Cu1 In1 Ni2 [No. 123] (in the unit cell of Pd$_{2}$CuIn) was studied in r²SCAN, where its density of states within about 0.2 eV of the Fermi energy equals 0.432 states/eV per atom, its ⟨v$_{F}$⟩ equals 3.677 10⁵ m/s, its maximum spin magnetic moment on a single atom equals 0.000 μ_B, its directionally averaged bare plasma frequency equals 3.954 eV, its in-plane Drude plasma frequency equals 3.386 eV and its ω$_{p}$ ∥ c equals 4.898 eV.